Calculated properties

A (11-20)-oriented surface of ordered Sn0.2Ge0.8Se0.4Te0.6 (R3m) (8.3 Å thin film) was studied in r²SCAN, where its ionization potential equals 4.82 eV.
Within r²SCAN, the (100) surface of In5P3As2 (C2) (18.8 Å film) is found to have an ionization potential of 4.59 eV.